Computed values

Q: What does r2SCAN give for orthorhombic Ba4Lu6O13 [Iba2]?
A: The electronic permittivity is 3.89, the lowest optical vibration at Γ is 46 cm⁻¹ and the highest vibration at Γ, with the longitudinal shift is 746 cm⁻¹.